DFT results

When an unsupported 7-cation-layer ZrO2 (201) slab cleaved from the antipolar Pbca phase (10.1 x 5.3 x 5.1 Å reference cell for hkl, uncovered surfaces) is calculated with one-shot HSE06 on r²SCAN+rVV10 orbitals and geometries (remark: this method missed its lab check; the k-mesh can miss a band edge), the ionization energy from the bulk VBM averaged over both surfaces is 7.10 eV.

When a substrate-free Hf0.5Zr0.5O2 film 6 cation layers thick, cut parallel to the (110) plane of the monoclinic P21/c crystal (alternating Hf/Zr atomic layers, clean surfaces) is calculated with HSE06 on r²SCAN+rVV10 geometries (remark: this method missed its lab check; the k-mesh can miss a band edge), the ionization energy from the bulk VBM averaged over both surfaces is 6.78 eV.

We ran r²SCAN+rVV10 on a substrate-free HfO2 film 8 cation layers thick, cut parallel to the (-101) plane of the monoclinic P21/c crystal (2 F in place of one O, substitution density 1 per 35 Å² on each surface) (remark: not checked against measurements; the k-mesh can miss a band edge) and found that its average ionization potential of the two surfaces is 8.73 eV, its χ (mean of both faces) is 4.02 eV and its calculated band gap (counting any surface states) is 4.71 eV.

When a free-standing (100) film of 3 cation layers cut from brookite (Pbca) TiO2 (indexed on a 9.2 × 5.4 × 5.1 Å cell, bare) is calculated with HSE06 on r²SCAN+rVV10 geometries (remark: not checked against measurements; the k-mesh can miss a band edge), the ionization energy of the surface with the higher vacuum level is 9.13 eV, the ionisation energy I measured to the lower of the slab's two vacuum levels is 8.95 eV, the electron affinity χ on the side with the higher vacuum level is 4.78 eV, the E_vac − E_CBM on the side where the vacuum level is lower is 4.59 eV and the calculated band gap (counting any surface states) is 4.36 eV.